Calculated properties

* Sc2IrGe2 (P4/mbm): DFT (r2SCAN) absolute value of eQV_zz/h at the germanium nucleus 36.9 MHz, Ge NQR frequency ν_NQR (highest line) 6.01 MHz
* Sr2MgAg3Ge4 (P-4m2): DFT (r2SCAN) absolute value of eQV_zz/h at the magnesium nucleus 2.10 MHz, Mg NQR frequency ν_NQR (highest line) 0.631 MHz